Simulation summary

Compound, Space group, Case, Method, Remark, Result, measured
Ti5CN4, R-3m, -, r²SCAN, -, bulk modulus B0 289 GPa, -
Cu3Ac, Pnma, (010) surface plane, r2SCAN+rVV10, -, electron work function 3.56 eV, -
Al2RhLi, Cmcm, (110) surface plane, r²SCAN, -, specific surface energy 1.19 J/m², -
Au3PdMo7V, P42mc, (001) surface plane, RPBE, -, RPBE adsorption energy of H -0.65 eV; ΔE_CO* (RPBE) -1.65 eV; E_ads(H) − E_ads(CO) (RPBE) 1.01 eV, -
La3Cu5, Cmcm, -, r²SCAN, the magnetic order is undecided, largest site-resolved magnetic moment 0.10 μB; saturation magnetisation μ_0M_s 0.02 T; magnitude of the spin polarization at the Fermi level 3 %, -
Zn2Zr3Si3, Pmma, -, r²SCAN, -, enthalpy of formation -0.66 eV atom⁻¹, -
ZnPt8OsNi6, I4/mmm, (111) surface plane, r²SCAN, "on (111), O next to Ni, H to Pt", r2SCAN H2O(g) dissociative chemisorption barrier 0.14 eV; DFT-r2SCAN reaction barrier for H2O dissociation from the adsorbed molecular precursor 0.75 eV; r²SCAN transition state energy for dissociative chemisorption of H2O 0.14 eV; H2O dissociated-state energy with the fragments next to each other (r2SCAN meta-GGA) -0.25 eV, -
Ba2Sr3NiCu4, Cmcm, (021) surface, r²SCAN, -, specific surface energy 0.43 J/m², -
Zr2HfCTe, Cmcm, -, r²SCAN, -, density 8.90 g/cc; energy relative to the most stable decomposition products 29 meV atom⁻¹; cohesive energy per atom 6.40 eV atom⁻¹; DOS at the Fermi level 0.30 per eV per atom, -
MnKAs4, C2, -, r²SCAN, -, density 3.74 g/cc; energy relative to the most stable decomposition products 178 meV atom⁻¹; cohesive energy per atom 2.82 eV atom⁻¹, -
CaAg2O4, I41/a, -, r²SCAN, -, bulk modulus B0 111 GPa, -
zinc-blende GaN, F-43m, -, HSE, -, calculated Eg^dir 3.00 eV; calculated band gap including spin-orbit coupling 3.00 eV, "band gap 3.23 eV (cubic, 300 K), band gap 3.3 eV (zincblende, 0 K, direct)"